| formula | space group | system | functional | remark | result |
|---|---|---|---|---|---|
| Y5SbBi4 | Immm | neutral Bi vacancy (site 1 of 2), 30-atom cell | DFT-LDA | - | average DOS within approximately ±0.4 eV of the Fermi level 0.268 states/eV per atom |
| Sr2Au4Al3Ge | P-4m2 | neutral Al antisite on the Ge site (Al_{Ge}), 40-atom host supercell | r2SCAN+SOC | - | average DOS within approximately ±0.4 eV of the Fermi level 0.394 states/eV per atom |
| KH2N | P21212 | neutral N interstitial, 32-atom cell | DFT-LDA | - | M_tot per cell 1 μB; max. atomic spin moment m_s 0.295 μB |
| AgAl(001) surface | Fd-3m | 6.0 Å thick layer | DFT (PBEsol) | doubtful | vacuum work function 4.39 eV |